We ran r2SCAN meta-GGA on La$_3$O$_4$ (P$\bar{3}$m1, no. 164) and found that its volume is 17.7 Å³ per atom.

When SrTeF6 (R-3) is calculated with r2SCAN meta-GGA, the volume is 13.7 Å³ per atom.

When BaY$_2$TiO$_6$ (P6$_3$/mcm, no. 193) is calculated with r2SCAN meta-GGA, the volume is 18.0 Å³ per atom.

We ran r2SCAN meta-GGA on Mg$_6$FeRu$_3$ (R32, no. 155) and found that its volume is 16.5 Å³ per atom.

We ran r2SCAN+rVV10 on InC (Pcc2, no. 27) and found that its volume is 17.5 Å³ per atom.

When Nb$_4$P$_3$N (P6$_3$/mmc, no. 194) is calculated with r2SCAN+rVV10, the volume is 14.5 Å³ per atom.

When MgB$_{12}$H$_9$ (C2/m, no. 12) is calculated with r2SCAN meta-GGA, the volume is 9.1 Å³ per atom.

When BaFe$_2$O$_3$(OH)$_2$·9H$_2$O (P$\bar{1}$, no. 2) is calculated with r2SCAN+U+rVV10, the volume is 8.8 Å³ per atom.